DFT results

When the neutral point defect V(C) (next to 6 Nb) in Zr2Nb2C3 [#166] (28-atom cell, chemical potentials of the pure elements) is calculated with HSE06 (remark: doubtful: it includes the strain energy of another functional's geometry), the formation energy is 0.21 eV.
We ran r2SCAN+D3(BJ) on the neutral point defect V(O) in Ba2MgSeO6 [#225] (40-atom cell, chemical potentials of the pure elements) and found that its formation energy is 2.61 eV.
We ran r2SCAN+rVV10+SOC on the neutral point defect V(Te) (site 3 of 6) in Cd4Hg3SeTe6 [#1] (28-atom cell, chemical potentials of the pure elements) (remark: doubtful: it includes the strain energy of another functional's geometry) and found that its formation energy is 2.04 eV.
We ran r2SCAN+D3(BJ) on the neutral point defect S(i) in ordered Hf0.8Zr0.2S1.8Se0.2 [#156] (45-atom cell, chemical potentials of the pure elements) and found that its formation energy is 1.26 eV.
We ran PBEsol on a neutral Cd vacancy (site 1 of 4) in Cd4Zn3S6Se [R3m] (42-atom cell, from the pure elements) and found that its formation energy is 3.70 eV.
When the neutral point defect V(Pd) in CsRbPdS2 [#44] (35-atom cell, chemical potentials of the pure elements) is calculated with SevenNet-0 (machine-learned potential), the formation energy is 1.57 eV.
We ran HSE06+D3(BJ) on the neutral point defect V(Sn) (next to 3 S and 3 Se) in TiSn3S6Se2 [#164] (36-atom cell, chemical potentials of the pure elements) (remark: doubtful: it includes the strain energy of another functional's geometry) and found that its formation energy is 2.21 eV.
We ran PBEsol on the neutral point defect Bi(i) in Na3Ba3SbBi2 [#157] (27-atom cell, chemical potentials of the pure elements) and found that its formation energy is 1.49 eV.